Calculated properties

compound & space group & case & theory & remark & result \\
\hline
TaSi2 & P6222 & dissolved Ti, rich limits set by the pure elements or spontaneous vacancies, ignoring other compounds & r²SCAN & not checked against measurements & equilibrium activation energy for diffusion by the interstitial mechanism, relative to its most stable site (Ta-rich limit) 5.53 eV; equilibrium activation energy for diffusion by the interstitial mechanism, relative to its most stable site (Si-rich limit) 6.91 eV \\
orthorhombic NiSi & Pnma, orthorhombic & Fe dissolved, rich limits set by the pure elements or spontaneous vacancies, ignoring other compounds & RPBE on r²SCAN geometries & not checked against measurements & equilibrium activation energy for diffusion by the interstitial mechanism, relative to its most stable site (Ni-rich limit) 3.03 eV; equilibrium activation energy for diffusion by the interstitial mechanism, relative to its most stable site (Si-rich limit) 3.95 eV \\
tetragonal Mo2N & I4_1/amd, tetragonal & Cu dissolved, rich limits set by the pure elements or spontaneous vacancies, ignoring other compounds & optB86b-vdW on r²SCAN geometries & not checked against measurements; the host's order may not be its lowest; the perfect host can distort, which makes this less sure; a lower, rearranged form of the interstitial may be missing; this route is in doubt & equilibrium activation energy for diffusion by the interstitial mechanism, relative to its most stable site (Mo-rich limit) 4.83 eV; equilibrium activation energy for diffusion by the interstitial mechanism, relative to its most stable site (N-rich limit) 5.08 eV \\
Mo2C & Pbcn & dissolved Ni, rich limits set by the pure elements or spontaneous vacancies, ignoring other compounds & r²SCAN & not checked against measurements & equilibrium activation energy for diffusion by the interstitial mechanism, relative to its most stable site (Mo-rich limit) 3.44 eV; equilibrium activation energy for diffusion by the interstitial mechanism, relative to its most stable site (C-rich limit) 3.69 eV \\
TaC & Fm-3m & dissolved Al, rich limits set by the pure elements or spontaneous vacancies, ignoring other compounds & r²SCAN & not checked against measurements & equilibrium activation energy for diffusion by the interstitial mechanism, relative to its most stable site (Ta-rich limit) 9.91 eV; equilibrium activation energy for diffusion by the interstitial mechanism, relative to its most stable site (C-rich limit) 10.54 eV \\
MoSi2 & I4/mmm & dissolved Pt, rich limits set by the pure elements or spontaneous vacancies, ignoring other compounds & PBEsol on r²SCAN geometries & not checked against measurements; may not be converged with the cell's size; this route is in doubt & equilibrium activation energy for diffusion by the interstitial mechanism, relative to its most stable site (Mo-rich limit) 5.82 eV; equilibrium activation energy for diffusion by the interstitial mechanism, relative to its most stable site (Si-rich limit) 7.06 eV \\
Ta2N & P-31m & dissolved W, rich limits set by the pure elements or spontaneous vacancies, ignoring other compounds & optB86b-vdW on r²SCAN geometries & not checked against measurements; a lower, disordered structure isn't counted; this route is in doubt & equilibrium activation energy for diffusion by the interstitial mechanism, relative to its most stable site (Ta-rich limit) 8.37 eV; equilibrium activation energy for diffusion by the interstitial mechanism, relative to its most stable site (N-rich limit) 9.91 eV \\
orthorhombic TiSi2 & Fddd, orthorhombic & Rh dissolved, rich limits set by the pure elements or spontaneous vacancies, ignoring other compounds & optB86b-vdW on r²SCAN geometries & not checked against measurements & equilibrium activation energy for diffusion by the interstitial mechanism, relative to its most stable site (Ti-rich limit) 2.48 eV; equilibrium activation energy for diffusion by the interstitial mechanism, relative to its most stable site (Si-rich limit) 3.58 eV \\
tetragonal Ti2N & P4_2/mnm, tetragonal & W dissolved, rich limits set by the pure elements or spontaneous vacancies, ignoring other compounds & optB86b-vdW on r²SCAN geometries & not checked against measurements & equilibrium activation energy for diffusion by the interstitial mechanism, relative to its most stable site (Ti-rich limit) 5.20 eV; equilibrium activation energy for diffusion by the interstitial mechanism, relative to its most stable site (N-rich limit) 7.38 eV \\
cubic CoSi2 & Fm-3m, cubic & Ta dissolved, rich limits set by the pure elements or spontaneous vacancies, ignoring other compounds & RPBE on r²SCAN geometries & not checked against measurements & equilibrium activation energy for diffusion by the interstitial mechanism, relative to its most stable site (Co-rich limit) 3.19 eV; equilibrium activation energy for diffusion by the interstitial mechanism, relative to its most stable site (Si-rich limit) 2.80 eV \\
WSi2 & I4/mmm & dissolved In, rich limits set by the pure elements or spontaneous vacancies, ignoring other compounds & RPBE on r²SCAN geometries & not checked against measurements; may not be converged with the cell's size; a lower, disordered structure isn't counted; this route is in doubt & equilibrium activation energy for diffusion by the interstitial mechanism, relative to its most stable site (W-rich limit) 8.13 eV; equilibrium activation energy for diffusion by the interstitial mechanism, relative to its most stable site (Si-rich limit) 7.67 eV \\
tetragonal Ta4N3 & I4/mmm, tetragonal & Mo dissolved, an ordered alloy, rich limits set by the pure elements or spontaneous vacancies, ignoring other compounds & PBEsol on r²SCAN geometries & not checked against measurements; this route is in doubt & equilibrium activation energy for diffusion by the interstitial mechanism, relative to its most stable site (Ta-rich limit) 10.16 eV; equilibrium activation energy for diffusion by the interstitial mechanism, relative to its most stable site (N-rich limit) 11.16 eV \\
Ti & P63/mmc & dissolved Cu & RPBE on r²SCAN geometries & the same calculation in r2SCAN missed its lab check & equilibrium activation energy for diffusion by the interstitial mechanism, relative to its most stable site 2.10 eV \\
ZrB2 & P6/mmm & dissolved Ru, rich limits set by the pure elements or spontaneous vacancies, ignoring other compounds & RPBE on r²SCAN geometries & not checked against measurements; may not be converged with the cell's size; this route is in doubt & equilibrium activation energy for diffusion by the interstitial mechanism, relative to its most stable site (Zr-rich limit) 6.84 eV; equilibrium activation energy for diffusion by the interstitial mechanism, relative to its most stable site (B-rich limit) 9.61 eV \\
hexagonal TaN & P-6m2, hexagonal & Ni dissolved, rich limits set by the pure elements or spontaneous vacancies, ignoring other compounds & r²SCAN & not checked against measurements & equilibrium activation energy for diffusion by the interstitial mechanism, relative to its most stable site (Ta-rich limit) 7.32 eV; equilibrium activation energy for diffusion by the interstitial mechanism, relative to its most stable site (N-rich limit) 9.97 eV \\
cubic W & Pm-3n, cubic & Cu dissolved & optB86b-vdW on r²SCAN geometries & the same calculation in r2SCAN missed its lab check & equilibrium activation energy for diffusion by the interstitial mechanism, relative to its most stable site 5.17 eV \\